Simulation summary

formula; theory; remark; barrier height ΦBp [eV]
largely disordered PtZr/a-Al2O3 interface; r²SCAN with HSE06 band edges; "a learned potential made the glass; doubtful"; 4.565